Calculations on a C atom (bonded to 3 F and C; one of 2 alike) of intact adsorbed hexafluoroacetylacetone (enol) on adsorbate-free Cu(111) (adsorbate coverage of 1.14 per nm²) with r²SCAN ΔSCF on r²SCAN+rVV10 geometries (remark: not checked against measurements) yield a core-level C 1s binding-energy shift (relative to C bonded to 3 F and C in gaseous Hhfac, a mean over 2 such atoms, after adding the adsorbate-free surface's work function) of -2.83 eV, an initial-state part of the C 1s shift (relative to C bonded to 3 F and C in gaseous Hhfac, a mean over 2 such atoms, after adding the adsorbate-free surface's work function) of -0.50 eV and a final-state (screening) part of the C 1s shift (relative to C bonded to 3 F and C in gaseous Hhfac, a mean over 2 such atoms, after adding the adsorbate-free surface's work function) of -2.33 eV. Calculations on the 12 O atoms (those within 4 Å of the defect) at interstitial H (charge -1; as H on metal; nearest metals Zn at 1.8 Å, In at 2.0 Å, In at 2.1 Å, Zn at 2.9 Å and Zn at 2.9 Å) in amorphous In-Zn-O with In:Zn = 1:2 with r²SCAN (remark: not checked against measurements; a learned potential made the glass; usually not the lowest form at this charge; includes a lasting rearrangement of the glass; without the cell's charged background, about 0.2 eV higher per unit of positive charge) yield a mean initial-state chemical shift in O 1s binding energy with respect to the same sites in the defect-free host of -0.02 eV.